Compound & Symmetry & Method & Calculated band gap [eV] \\
\hline
Ba$_2$Ti$_3$Ir$_4$O$_{18}$ & P2$_1$/c & r2SCAN meta-GGA & 0.4 \\
Ti$_5$Nb$_2$Co$_2$Pd & P4/mbm & r2SCAN meta-GGA & 0.0 \\
NbNiRu & Amm2 & r2SCAN meta-GGA & 0.0 \\
Ni$_2$PdSe$_4$ & Fd$\bar{3}$m & HSE06 hybrid DFT & 0.0 \\
Ra$_2$CuSi$_2$O$_7$ & P$\bar{4}$2$_1$m & r2SCAN meta-GGA & 1.6 \\
Tl$_2$Cu$_2$ThSe$_4$ & C2/m & HSE06 hybrid DFT & 1.8 \\
FeNi & I4$_1$/amd & r2SCAN meta-GGA & 0.0 \\
Tl$_2$NiCl$_2$F$_2$ & C2/m & HSE06 hybrid DFT & 4.0 \\